Calculated properties

| formula | symmetry | case | functional | theoretical minimum direct energy gap [eV] |
|---|---|---|---|---|
| CaSnO3 | Cmcm | (110) surface, 12.0 Å film | HSE06 | 3.253 |
| SnPtO$_{4}$ | C2/m | - | HSE06+D3 | 3.882 |